Compound	Space group	Method	Hole polaron mass [m_e]
Sr4Te3Se	P2/c, monoclinic	r2SCAN+rVV10 and r2SCAN	0.83
C12H6N4O2Zn	Pc, monoclinic	r2SCAN+rVV10 and r2SCAN	3.2
CuZn3InS5	P1, triclinic	DFT-r2SCAN	1.8
wolframite-type InVO4	-	DFT-r2SCAN	3.1